{"formula": "Al4RuRh2", "sg": "R3m, #160", "case": "(0001) biaxial strain, ε = +2%", "xc": "DFT (PBEsol)", "ΔE vs. the undeformed cell [meV atom⁻¹]": 10.67, "half-trace of the in-plane stress tensor (compression negative) [GPa]": 5.728}
{"formula": "Tl5Br4I", "sg": "C2/m, #12", "xc": "HSE06 hybrid DFT", "calculated E_gap [eV]": 2.84}
{"formula": "CuAgSe2", "sg": "P21/c, #14", "xc": "MACE-MPA-0 (machine-learned potential)", "lowest ω_opt(Γ) (< 0 if imaginary) [cm-1]": 32.47}
{"formula": "Tl2Ti6O", "sg": "Fm-3m, #225", "xc": "SCAN", "remark": "doubtful: the gap is so narrow that the bands may be crossed or inverted", "calculated E_gap [eV]": 0.05}
{"formula": "Pb2Li2YCa", "sg": "P-3m1, #164", "xc": "DFT (PBEsol)", "cell volume per atom [Å³ per atom]": 24.3}
{"formula": "WO2", "sg": "Fm-3m, #225", "xc": "r²SCAN+D3(BJ)", "remark": "doubtful", "density of states within about 0.2 eV of the Fermi energy [states/eV per atom]": 1.541, "relative energy vs. the R3m polymorph [meV atom⁻¹]": 492.3}
{"formula": "CaY2ZrO6", "sg": "R3", "case": "+6.75% shear strain between [0001] and [11-20]", "xc": "HSE06 hybrid DFT", "remark": "doubtful", "electron band mass [m₀]": 0.59}
{"formula": "Cs3SO4F", "sg": "P-43m", "xc": "SevenNet-l3i5 (machine-learned potential)", "polycrystalline P-wave velocity [km s⁻¹]": 3.153, "isotropic aggregate VS [km s⁻¹]": 1.712, "ΘD (elastic) [K]": 196.7}
{"formula": "CaIrO3-type Al2O3", "sg": "Cmcm, #63", "case": "pressurized to 4.5 GPa", "xc": "HSE06 hybrid DFT", "longest center-to-vertex distance in the Al coordination polyhedron [Å]": 2.025, "relative volume variation [%]": -2.019}
{"formula": "Ca3Mg2Ge4", "sg": "C2/m", "xc": "r2SCAN meta-GGA", "density of states within about 0.2 eV of the Fermi energy [states/eV per atom]": 0.240}
{"formula": "PbSnCdBeP4", "sg": "I-4, #82", "xc": "r2SCAN meta-GGA", "E_f [eV per atom]": -0.12}
{"formula": "GaRh2As", "sg": "Pmc21, #26", "xc": "HSE06 hybrid DFT", "calculated E_gap [eV]": 0.00}
{"formula": "Ge3Sn4C3", "sg": "R3m, #160", "xc": "r2SCAN meta-GGA", "E_f [eV per atom]": 0.65}
{"formula": "MoP2", "sg": "C2/m, #12", "xc": "r2SCAN meta-GGA", "density of states within about 0.2 eV of the Fermi energy [states/eV per atom]": 0.221}
{"formula": "AlZnCoBa", "sg": "R3m, #160", "xc": "OFR2", "density of states within about 0.2 eV of the Fermi energy [states/eV per atom]": 0.777, "mean Fermi speed [10⁵ m/s]": 3.185}
{"formula": "Rh4YSi6", "sg": "I-42m, #121", "xc": "rSCAN", "density of states within about 0.4 eV of the Fermi energy [states/eV per atom]": 0.288}
{"formula": "Sn4CuPd2", "sg": "R-3m, #166", "xc": "PET-MAD-S 1.6 (machine-learned potential)", "Hill-averaged shear modulus GH [GPa]": 23.90, "VRH-averaged elastic modulus E [GPa]": 65.53, "elastic tensor component C11 [GPa]": 106.0, "elastic tensor component C12 [GPa]": 69.49, "elastic tensor component C13 [GPa]": 70.70, "elastic tensor component C33 [GPa]": 131.5}
{"formula": "Pd8Sn3Pb", "sg": "Pm", "xc": "r2SCAN meta-GGA", "smallest first-neighbour distance of palladium [Å]": 2.659, "longest center-to-vertex distance in the Pd coordination polyhedron [Å]": 3.293}
{"formula": "Y4HfZr3O14", "sg": "R-3m", "case": "+3% biaxial strain in the (0001) plane", "xc": "PBE0@PBE", "calculated smallest direct gap [eV]": 5.481}
{"formula": "TaYMgSrO6", "sg": "F-43m, #216", "xc": "SevenNet-0 (machine-learned potential)", "cell volume per atom [Å³ per atom]": 12.6}
{"formula": "SrMoPO2", "sg": "P4/mmm", "case": "at 4 GPa", "xc": "MS-B86bl", "cell volume per atom [Å³ per atom]": 15.5}
{"formula": "SO2", "sg": "Aea2, #41", "case": "pressurized to 6 GPa", "xc": "EV93", "electron band mass [m₀]": 1.79}
{"formula": "TlLu3C", "sg": "Pm-3m, #221", "xc": "WC", "density of states within about 0.2 eV of the Fermi energy [states/eV per atom]": 0.119}
{"formula": "C6H8Cl2N2Pt", "sg": "P2/c, #13", "xc": "r²SCAN+rVV10", "average of the 2 shortest interatomic distances from the Pt site [Å]": 2.030}
{"formula": "CrCl2", "sg": "P21, #4", "xc": "DFT-LDA", "max. atomic spin moment ms [μB]": 3.992, "experiment": "CrCl2 (Pnnm): ordered moment = 3.68 μB (for Cr, 4.2 K)"}
{"formula": "Rh6ZrHf3Y2", "sg": "I4mm, #107", "xc": "r2SCAN meta-GGA", "E_f [eV per atom]": -0.92}
{"formula": "AgNCO", "sg": "P21/m", "case": "at 4.5 GPa", "xc": "evGW@r²SCAN", "calculated E_gap [eV]": 5.72}
{"formula": "In4Gd", "sg": "P21/m, #11", "xc": "PBEsol+SOC", "net magnetization [μB/atom]": 1.41}
{"formula": "V3Ti2N5", "sg": "P-6m2, #187", "xc": "r2SCAN meta-GGA", "net magnetization [μB/atom]": 0.19}
{"formula": "BiPd5", "sg": "Cmme, #67", "xc": "LAK", "remark": "doubtful: it includes the strain energy of another functional's geometry", "E_f [eV per atom]": -0.08}
{"formula": "CoPbNaH6", "sg": "F-43m, #216", "xc": "SCAN", "electron band mass [m₀]": 0.62}
{"formula": "AlCoNbLi", "sg": "F-43m, #216", "xc": "DFT (PBEsol)", "bulk modulus B0 [GPa]": 155}